Q: What does r2SCAN+rVV10 give for Sr2CaS3 (Immm)?
A: The hole mass (along b) is 0.85 m_e, the hole mass (along a) is 0.94 m_e and the hole mass (along c) is 0.96 m_e.

Task: estimate the r2SCAN result for MgRh4Si6 (I-42m).
Answer: shear modulus 79.4 GPa, Young's modulus 206 GPa, Poisson ratio 0.29, density 5.83 g/cm³, hydrostatic bulk modulus 167 GPa and universal anisotropy index 0.44

Q: What does r2SCAN+U give for fenaksite (FeKNaO₁₀Si₄)?
A: The electrons per atom (filled shells, O 2p) is 5.2 and the band centre from the valence band top (filled shells, O 2p) is -5.07 eV.

Q: What does r2SCAN give for Ac2H2TeSe (P-3m1)?
A: The electron effective mass is 0.34 m_e.

Q: What does r2SCAN+rVV10 give for Se₅TeY₆ (C2/m, no. 12)?
A: The volume is 24.6 Å³/atom.

Q: What does r2SCAN give for MgIr2Ga (P4/mmm)?
A: The states at the Fermi level is 0.24 per eV per atom.

Q: What does r2SCAN give for AmB₂HfO₆ (R-3c, no. 167)?
A: The electrons per atom (filled shells, Am 6d) is 0.8, the band centre from the valence band top (filled shells, Am 6d) is -6.99 eV, the electrons per atom (filled shells, Am 5f) is 6.9, the band centre from the valence band top (filled shells, Am 5f) is -0.10 eV, the electrons per atom (filled shells, Hf 5d) is 1.7 and the band centre from the valence band top (filled shells, Hf 5d) is -7.90 eV.

Task: estimate the r2SCAN result for Ca₂PdSi₃ (Fmmm, no. 69).
Answer: plasma frequency 3.21 eV, rms Fermi velocity 4.95 ×10⁵ m/s, resistivity times mean free path 24.8 ×10⁻¹⁶ Ω m², lowest plasma frequency 2.17 eV, highest plasma frequency 3.81 eV and resistivity times mean free path along best axis 18.0 ×10⁻¹⁶ Ω m²

Q: What does r2SCAN+rVV10 give for La₄NSSe₂ (P2/m, no. 10)?
A: The absorption of a small sphere in water (400 to 700 nm) is 19 μm²/μm³ and the absorption of a small sphere in water (700 to 1350 nm) is 17 μm²/μm³.

Task: estimate the r2SCAN result for MnTa3S6 (P6322) (remark: metallic, and in good metals electrons carry most of the heat).
Answer: bulk over shear modulus 1.45, longitudinal sound speed 4.64 km/s, transverse sound speed 2.78 km/s, mean sound speed 3.08 km/s, Debye temperature 348 K and minimum lattice thermal conductivity 0.82 W/(m K)

Task: estimate the r2SCAN result for Mo₄Nb₂Si₅ (Ibam, no. 72).
Answer: states at the Fermi level 0.59 per eV per atom

Task: estimate the r2SCAN+U result for LaO₃Ti (R-3c, no. 167).
Answer: electrons per atom (filled shells, O 2p) 4.9 and band centre from the valence band top (filled shells, O 2p) -4.84 eV